Calculations on the Sr3MgIn(0 0 1) surface [Cmcm] (8.7 Å thin film) with HSE06 (remark: doubtful) yield an electronic DOS in a window of about ±0.2 eV centered on the Fermi energy of 0.684 states/eV per atom.
Calculations on a film, in (110) orientation, of ScAu (slab thickness of about 14 Å) with MS-PBEl yield an electronic DOS in a window of about ±0.2 eV centered on the Fermi energy of 0.759 states/eV per atom.
Calculations on ScAuAg [P4/mmm] with r2SCAN yield an electronic DOS in a window of about ±0.2 eV centered on the Fermi energy of 0.338 states/eV per atom.
With HSEsol, we obtain for the BaScSi(1 0 0) surface [P4/nmm] (7.2 Å thin film) an electronic DOS in a window of about ±0.2 eV centered on the Fermi energy of 0.431 states/eV per atom.
Calculations on Ir7Rh3 [C2/m] with LDA yield an electronic DOS in a window of about ±0.2 eV centered on the Fermi energy of 1.032 states/eV per atom.
Calculations on the RhIn4(0 0 1) surface [P4/mmm] (17.9 Å thin film) with WC yield an electronic DOS in a window of about ±0.2 eV centered on the Fermi energy of 0.505 states/eV per atom.
Calculations on a (11-20) film of LaScP2 (about 12 Å thick (on the ordered crystal's own axes)) with PBEsol yield an electronic DOS in a window of about ±0.2 eV centered on the Fermi energy of 0.277 states/eV per atom.
With PBEsol, we obtain for the Ti6Bi2P(10-10) surface [P-62m] (6.3 Å thin film) an electronic DOS in a window of about ±0.2 eV centered on the Fermi energy of 1.202 states/eV per atom.
With PBEsol, we obtain for the PdAu2Sn4(0 1 0) surface [C2/m] (8.3 Å thin film) an electronic DOS in a window of about ±0.2 eV centered on the Fermi energy of 0.486 states/eV per atom.
Calculations on a (100) film of W2RuNi (about 8 Å thick ({110} on the underlying tetragonal axes), with Rh for the outermost Ni) with PBEsol yield an electronic DOS in a window of about ±0.2 eV centered on the Fermi energy of 0.991 states/eV per atom.
With PBEsol, we obtain for Mg2Y3Au3In [Amm2] an electronic DOS in a window of about ±0.2 eV centered on the Fermi energy of 0.681 states/eV per atom, a G_VRH of 33.84 GPa, an E_VRH of 89.49 GPa, a Poisson's ratio from the Hill-averaged bulk and shear moduli of 0.322, an isotropic aggregate VP of 3.886 km s⁻¹ and a vt (polycrystal) of 1.990 km s⁻¹.
With v2-sregTM, we obtain for the Pd2Au3Sn2(0 1 0) surface [C2/m] (3.5 Å thin film) (remark: doubtful) an electronic DOS in a window of about ±0.2 eV centered on the Fermi energy of 0.434 states/eV per atom.
Calculations on the SrMgAuAg(11-20) surface [R3m] (14.0 Å thin film) with HSE06 yield an electronic DOS in a window of about ±0.2 eV centered on the Fermi energy of 0.409 states/eV per atom.
With r2SCAN+SOC, we obtain for the La2PtPd(11-20) surface [R-3m] (4.2 Å thin film) an electronic DOS in a window of about ±0.2 eV centered on the Fermi energy of 0.925 states/eV per atom.
With LDA, we obtain for a film, in (10-10) orientation, of Zr3Ir2PdAl3 (≈12-Å-thick layer with the outermost Zr substituted by Ta, indices in the ordered crystal's lattice basis) an electronic DOS in a window of about ±0.2 eV centered on the Fermi energy of 0.671 states/eV per atom.
With HISS, we obtain for the (100) surface of SrNbO3 [Pnma] (11.3 Å film) an electronic DOS in a window of about ±0.2 eV centered on the Fermi energy of 0.316 states/eV per atom.
With r2SCAN+SOC, we obtain for the (10-10) surface of Nb2Ru [P-3m1] (15.6 Å film) an electronic DOS in a window of about ±0.2 eV centered on the Fermi energy of 0.664 states/eV per atom.
With vdW-DF-cx, we obtain for TiNiAl2 [P3m1] an electronic DOS in a window of about ±0.2 eV centered on the Fermi energy of 0.523 states/eV per atom and an average band velocity magnitude at EF of 2.065 10⁵ m/s.
Calculations on the YScSn(1 0 0) surface [P4/nmm] (10.9 Å thin film) with r2SCAN yield an electronic DOS in a window of about ±0.2 eV centered on the Fermi energy of 1.003 states/eV per atom.
Calculations on the (110) surface of Ta3Mo4Cr [P4/mmm] (11.1 Å film) with HSE06 yield an electronic DOS in a window of about ±0.2 eV centered on the Fermi energy of 0.607 states/eV per atom.
With r2SCAN, we obtain for the Ti3TaC2N2(11-20) surface [R-3m] (7.6 Å thin film) an electronic DOS in a window of about ±0.2 eV centered on the Fermi energy of 0.394 states/eV per atom.
Calculations on the (100) surface of Sc5GeTe5 [C2/m] (18.1 Å film) with r2SCAN+SOC yield an electronic DOS in a window of about ±0.2 eV centered on the Fermi energy of 0.397 states/eV per atom.
With mBEEF, we obtain for the Rh2Pt(1 0 0) surface [I4/mmm] (6.8 Å thin film) an electronic DOS in a window of about ±0.2 eV centered on the Fermi energy of 1.675 states/eV per atom.
Calculations on the (001) surface of ZrPdIn2 [Cmcm] (13.9 Å film) with r2SCAN-L yield an electronic DOS in a window of about ±0.2 eV centered on the Fermi energy of 0.608 states/eV per atom.
With HSE06, we obtain for the (001) surface of Ti2Rh [I4/mmm] (9.7 Å film) an electronic DOS in a window of about ±0.2 eV centered on the Fermi energy of 1.007 states/eV per atom.
Calculations on the VRuNiGa(1 0 0) surface [I-4m2] (5.7 Å thin film) with HSE06 yield an electronic DOS in a window of about ±0.2 eV centered on the Fermi energy of 0.477 states/eV per atom.
With r2SCAN+SOC, we obtain for the (110) surface of MgPtAgGa [F-43m] (8.9 Å film) an electronic DOS in a window of about ±0.2 eV centered on the Fermi energy of 0.345 states/eV per atom.
With HSEsol, we obtain for the (10-11) surface of AlB2-type MgB2 [P6/mmm] (12.7 Å film) an electronic DOS in a window of about ±0.2 eV centered on the Fermi energy of 0.171 states/eV per atom.
Calculations on the (100) surface of WPd8 [I4/mmm] (8.2 Å film) with r2SCAN yield an electronic DOS in a window of about ±0.2 eV centered on the Fermi energy of 1.041 states/eV per atom.
Calculations on the LaSc2Rh9(1 0 0) surface [C2/m] (4.2 Å thin film) with PBEsol yield an electronic DOS in a window of about ±0.2 eV centered on the Fermi energy of 1.403 states/eV per atom.
Calculations on the BaIr2As2(1 0 0) surface [I4/mmm] (8.1 Å thin film) with MS-PBEl yield an electronic DOS in a window of about ±0.2 eV centered on the Fermi energy of 0.323 states/eV per atom.
With SG4, we obtain for the (110) surface of AgCu6 [Immm] (8.4 Å film) an electronic DOS in a window of about ±0.2 eV centered on the Fermi energy of 0.324 states/eV per atom.